Calculated properties

crystal	symmetry	system	theory	remark	result
zinc-blende SiGe	F-43m	complex formed by a H interstitial and a substitutional C impurity at the Si site (H_i–C_Si), an ordered alloy, net spin 1 μB at charge 0 and 0 μB at charge -1, in a metastable form at charge -1	HISS	the same atoms are lower as another defect; such barriers missed their lab check, and real ones can be far lower	classical barrier to electron trapping by the defect in charge state 0, from configuration-coordinate curves 0.00 eV; Marcus electron-capture barrier, q = 0 0.00 eV; Marcus barrier height for hole trapping at the defect with charge -1 1.14 eV
the reaction SiCl4* → SiCl3* + Cl* on Si-terminated C54-TiSi2(111) precovered with 3.3 (Cp) per nm²	-	1.82 nm² cell	optB88-vdW//rev-vdW-DF2	the same calculation in rev-vdW-DF2 missed its lab check on clean surfaces' barriers	activation energy (E_a) relative to the adsorbed reactant state 1.04 eV; transition-state energy referenced to the vapor-phase reactant 0.50 eV
gaseous Ge(O)Me2	-	name: dimethyloxogermanium	binary-encounter-Bethe (BEB) theory on G0W0 levels//ωB97X-D3(BJ)	not checked against measurements	total electron-impact ionization cross section at 10 eV 0.0579 Å²; total electron-impact ionization cross section at 12 eV 0.499 Å²; total electron-impact ionization cross section at 15 eV 1.56 Å²; total electron-impact ionization cross section at 20 eV 4.17 Å²; total electron-impact ionization cross section at 30 eV 7.87 Å²; total electron-impact ionization cross section at 50 eV 10.9 Å²
Ni(CH3CH(CH3)NC(CH3)NC(CH3)CH3)(iPr-amd) adsorbed on Al-terminated NiAl(100)	-	iPr-amd: N,N'-diisopropylacetamidinate	optB88-vdW//rev-vdW-DF2	the same calculation in rev-vdW-DF2 missed its lab check	formation energy referenced to solid Ni and gas-phase CH4, NH3 and H2 9.14 eV
monoclinic HfO2	P21/c	complex formed by a Cu interstitial and a substitutional Zr impurity at the Hf site (Cu_i–Zr_Hf), charge 0, spin 1/2, about C1 symmetry, nucleus: O with 1 Cu at 1.95 Å and 3 Hf at 2.11 to 2.17 Å, 4.03 Å from the atom with the most spin	HSE06	this charge is never the stable one	net p-electron spin within the atom's projector augmented-wave sphere 0.042 electrons
Si(100)-(2×1):H with H–Si–Si–H dimers	-	C atom (in C5H5; bonded to H and 2 C; one of 4 alike) of the adsorbed product of the step Si-H* + CoCp2 → Si-C5H5* + CoH(C5H5), coverage 0.85 per nm²	r²SCAN ΔSCF on r²SCAN+rVV10 geometries	the product may have lower forms	C 1s core ionization energy (relative to the vacuum level of the surface with no adsorbate, calibrated using one experimental peak) 288.75 eV
the aqueous cleavage of the In-O bond of In(OH)2(H2O)-OGa(OH)2(H2O) (a cluster model of an oxide of In, Ga, Zn or Sn, such as IGZO or ITO) by HF with H3O⁺	-	3 further explicit waters, etchant at 1 mol/L, its parts already together, a path on which the metal first binds the new group	ωB97M-V/SMD//B3LYP-D4	this method missed its lab check; includes the metal's uptake of water; the metal may hold too few waters; forms with a further bridge, which can be much lower, were left out	Gibbs energy of the In–O cleavage transition state (TS2) at 25 °C measured from the reactants at infinite separation -85.3 kJ mol⁻¹
gas-phase silylation MnCp2 + SiH4 → Mn(SiH3)Cp + CpH	-	-	PW6B95-D3(BJ)//ωB97X-D3(BJ)	not checked against measurements; a ground state's spin is unsure	activation enthalpy at 298 K (from separated reactants, sextet path) 132.2 kJ/mol
zinc- and titanium-codoped wurtzite AlN, with 16.7% and 16.7% of cation sites occupied, respectively	-	(0001) film at -3% biaxial strain, one quasi-random Al32Zn8Ti8N48 cell, uniform polarization reversal through the layered hexagonal structure	HSE06 on r²SCAN+rVV10 geometries	-	theoretical E_gap (at the transition state) 1.94 eV
Cu replacing Ni at a (011) twin boundary in NiSi (MnP-type)	-	3.01 solute atoms per nm²	PBEsol + Landauer transport	the same calculation in r2SCAN missed its lab check on pure metals' clean boundaries; may not be converged	added area-specific resistance vs. the undoped boundary -0.080 fΩ m²; RA 1.70 fΩ m²; mean electron reflection probability 49.3 %; areal Landauer conductance 0.2891 ×10¹⁵ S/m²
Cl in place of Sc at the Al3Sc(111)/AlN(000-1) (wurtzite, N-terminated) coincidence interface	-	one solute atom per 1.16 nm², matched at 4:13 surface cells, rotated by 13.9°, AlN strained by 3.2% and 3.2%	PBEsol	not checked against measurements; an idealized interface, with no sites tried inside the AlN; the solute relaxes over 1 Å off that site	solute segregation energy to the energetically preferred site from a substitutional site in bulk Al3Sc (negative if bound) -2.39 eV
bixbyite In2O3	Ia-3	complex formed by a substitutional Zr impurity at the In site and a substitutional Zn impurity at the In site (Zr_In–Zn_In), charge 0, on the In site with 6 O at 2.18 Å and the In site with 6 O at 2.13 to 2.23 Å	r2SCAN	such values missed their lab check, which had only other elements	initial-state ΔBE(In 3d) vs. defect-free crystal (single atom at r = 2.9 Å from defect center) -0.02 eV; initial-state E_B(defective) − E_B(pristine) for In 3d, averaged over 2 atoms 4.3 Å from the defect center -0.14 eV; initial-state ΔBE(In 3d) vs. defect-free crystal (single atom at r = 4.9 Å from defect center) -0.17 eV
O vacancy with added H and F near the interface of monoclinic HfO2(001) on amorphous SiO2	-	0.2 Å into the monoclinic HfO2 from interface 1	HISS	one site in one model; the same calculation in HSE06 missed its lab check	E_t − E_V (0/-2, m-HfO2) 6.09 eV
Ge(100)-(2×1), with one H on each dimer atom	-	etch step (*Ge)2(*GeH)Ge(OH) + H2O(g) + H2O(g) → (*Ge)2Ge(OH)2 + *GeH2 + H2O(g) (H2O breaking the Ge-Ge dimer bond, with a second H2O as the proton's relay), 1.28 nm² cell	r²SCAN+rVV10	not checked against measurements	combined adsorption energy E_ads of both molecules in the pre-reaction complex (negative if favourable) -0.98 eV; ΣE(isolated products) − ΣE(isolated reactants) -0.29 eV; relative energy of the adsorbed product state (separated reactants = 0) -0.66 eV; desorption energy E_des of the volatile product 0.37 eV
an SnS-type monolayer of GeS	-	at +4% strain along the zigzag axis with the other axis held, in a form that is relaxed from a start with the two planes slid opposite ways, and the metals close together between the chalcogens, on the polar form's lattice	r²SCAN+rVV10	not checked against measurements	energy difference ΔE relative to the polar phase 3.32 meV per 4-atom cell
N-decorated O vacancy close to the interface of Si4O5N2 on Si(001)	-	0.3 Å into the amorphous Si4O5N2 from interface 1	r2SCAN	one site in one model; shallow levels aren't counted	charge state stable for all Fermi levels in the Si band gap -1 e
w-AlN	-	complex formed by a substitutional Zr impurity at the Al site and a substitutional O impurity at the N site (Zr_Al–O_N), charge -1, spin 1/2, about Cs symmetry, nucleus: Zr with 1 O at 2.11 Å and 4 N at 2.11 to 2.80 Å, part of the defect and with the most spin	HSE06	hardly checked against measurements for such a metal; the orbital term is left out, and may be large; the isotropic part lacks core polarization	⁹¹Zr dipolar hyperfine term T (A∥ = a_iso + 2T) 15.4 MHz
Zn(C2H5)Cl(ads) → ZnCl(ads) + C2H5(ads) on Ir(111)	-	-	harmonic transition-state theory on RPBE//rev-vdW-DF2	-	base-10 logarithm of the per-site reverse rate constant in s⁻¹ at 300 °C and unit coverages 0.8; reactive sticking coefficient at 300 °C (log10) -5.8
an O vacancy near the interface of amorphous ZrO2 on amorphous SiO2	-	4.0 Å into the amorphous ZrO2 from interface 2, at a site bonded to 3 Zr	HSE06	one site in one model; this method missed its lab check	effective correlation energy U_eff at charge state 0 1.25 eV
amorphous In-Zn-O with In:Zn = 1:3	-	In atom (with a share of the trapped electrons; neighbours O at 2.10, 2.13, 2.26, 2.36 and 2.36 Å; nearest metal Zn at 3.00 Å; 2.18 Å from the defect) at an O vacancy (charge 0; the missing O was bonded to 2 In and 2 Zn; nearest metals Zn at 1.8 Å, In at 2.2 Å, In at 2.2 Å, Zn at 2.4 Å and Zn at 3.1 Å)	r2SCAN	not checked against measurements; a learned potential made the glass; it may ionize in a larger cell; with the core hole its sign may differ	initial-state contribution to the In 1s binding energy shift from the average over In atoms in the defect-free film 0.61 eV; initial-state chemical shift of the In 1s XPS binding energy from the same atom's defect-free value 0.40 eV
amorphous oxide with a metal composition of In:Ga:Zn = 1:3:6	-	O atom (bonded to 1 Ga and 3 Zn; 3.01 Å from the defect) at an O vacancy holding one H (charge +1; as H on metal; the missing O was bonded to 4 Zn; nearest metals Zn at 1.8 Å, Zn at 2.1 Å, Zn at 2.7 Å, Zn at 2.8 Å and Ga at 3.5 Å)	LAK on r²SCAN geometries	such values missed their lab check; a learned potential made the glass	oxygen-17 quadrupolar coupling C_Q 4.00 MHz
α-Al2O3	R-3c	complex formed by a substitutional Si impurity at the Al site and a substitutional Hf impurity at the Al site (Si_Al–Hf_Al), charge 0, atom: O with 1 Si at 1.72 Å and 3 Al at 1.89 to 2.13 Å, 1.7 Å from the defect	r²SCAN ΔSCF	such values missed their lab check	ΔE_B(O 1s) relative to the perfect crystal 0.59 eV; initial-state component of the oxygen 1s XPS chemical shift, referenced to the defect-free host 0.87 eV; final-state contribution to the O 1s core-level shift relative to the perfect crystal -0.28 eV
ZnTe (F-43m) with Ga on 1.56% of the Zn sites (2.8×10²⁰ cm⁻³)	-	periodic array of neutral dopants, at the undoped r2SCAN+rVV10 lattice, no spin-orbit coupling	r2SCAN	not checked against measurements; its carriers are neither clearly free nor bound	undoped-host L-valley offset E_L − E_c 0.355 eV
surface reaction (CH3)2NNH2(ads) → N(CH3)2(ads) + NH2(ads) on CH2CHCHCH2-covered Mo(110) (1.8 CH2CHCHCH2 per nm²)	-	1.12 nm² cell	harmonic transition-state theory on r²SCAN+rVV10//rev-vdW-DF2	the same calculation in rev-vdW-DF2 missed its lab check on clean surfaces' barriers; the layer has a lower arrangement that the search missed; may be too fast, as any rise to the separated fragments isn't counted	log10(k_1/s⁻¹), forward step, T = 200 °C 11.2; log10(k_1/s⁻¹), forward step, T = 300 °C 11.7; log10(k_1/s⁻¹), forward step, T = 400 °C 12.0
rupture of the silicon-silicon bond in SiH(OSiH3)2-SiH3 (a molecular model of native oxide on Si) on attack by the NH2O⁻ ion in water	-	3 further explicit waters, etchant at 1 mol/L, associative path	PBE0-D3(BJ)/SMD//B3LYP-D4	this method missed its lab check	ΔG‡ at 25 °C (maximum rise in G from the reactants or any prior minimum) 33.9 kJ mol⁻¹; lg(k/s⁻¹) per bond from Eyring theory at 25 °C and c(etchant) = 1 mol/L 6.9
calcium- and hafnium-codoped wurtzite AlN, with 16.7% and 16.7% of cation sites occupied, respectively	-	(0001) film at +2% biaxial strain, one quasi-random Al32Ca8Hf8N48 cell, uniform polarization reversal through the layered hexagonal structure	PBEsol	not checked against measurements	activation barrier for ferroelectric switching 162.5 meV per formula unit; end-point energy difference of the switching path (final minus initial) at fixed dopant arrangement -16.0 meV per formula unit; P_s along c (ΔP/2) 99.0 μC/cm²
amorphous In-Zn-O with In:Zn = 2:1	-	O atom (bonded to 3 In and 1 Zn at 2.12 to 2.30 Å), defect-free, quenched sample 6	HSE06 on r²SCAN geometries	such values missed their lab check; a learned potential made the glass	oxygen-17 quadrupolar coupling C_Q 2.13 MHz
the reaction HCOOH* → COOH* + H* on Ru(0001) precovered with 1.9 (MeCp) per nm²	-	1.59 nm² cell	harmonic transition-state theory on optB88-vdW//rev-vdW-DF2	the same calculation in rev-vdW-DF2 missed its lab check on clean surfaces' barriers; any barrier to entering the layer is left out	log10 of the reactive sticking probability at 300 °C, assuming no blocking by the layer 0.0
hydrogen-terminated diamond (001) (2×1) surface	-	neutral Al atom on C's site, 1.01 nm² cell	r²SCAN+rVV10	-	Bader charge of the Al atom (in the top atomic layer, without that site's H) 2.17 e
cubic Y2O3	Ia-3	complex formed by a H interstitial and a substitutional Zr impurity at the Y site (H_i–Zr_Y), charge 0, C1 symmetry, local vibrational mode: the 3rd highest of 3	PBEsol at r²SCAN's lattice	-	harmonic wavenumber ν̃ 917 cm⁻¹
aqueous [Mn(C2H3N3)2(H2O)4]²⁺	-	octahedral, sextet, ligand bound by 2 ring N, protonated at ring N ×2; ligand, in any protonation state: 1,2,4-triazole	ωB97M-V/SMD//B3LYP-D4 with 12 explicit outer waters	-	intrinsic atomic orbital charge summed over the explicit outer waters 0.46 e
V_O defect in the interface region of HfO2 on Si(001)	-	1.1 Å into the amorphous HfO2 from interface 1, the upper (001) face of Si against HfO2, total charge +2, reaction: H in the O vacancy + H on a nearby anion → the vacancy + H2	r²SCAN + harmonic transition-state theory	one path at one site in one model; the H2 is bound to the site; only H's modes are counted, with one too many at the saddle; no tunnelling; not checked against measurements	forward kinetic isotope effect, k_H/k_D, at 125 °C 2.1; forward kinetic isotope effect, k_H/k_D, at 400 °C 1.5